{"formula": "Au7Sn", "sg": "C2/m", "xc": "DFT-r2SCAN", "ε′(633 nm)": -16, "ε2 at 633 nm": 11}
{"formula": "Ga1 Hg1 Li4 Mg2", "sg": "P-4m2, tetragonal", "xc": "DFT-r2SCAN", "ε′(633 nm)": -4.1, "ε2 at 633 nm": 2.9}